With r2SCAN, we obtain for SrPtGe (space group P213) a volume of 24.2 Å³ per atom.

Calculations on CrMoB (space group P4/nbm) with PBEsol yield a volume of 10.6 Å³ per atom.